Ge2H12B2N2 (P21/c, #14), at 4 GPa / HSE06 / calculated band gap 4.47 eV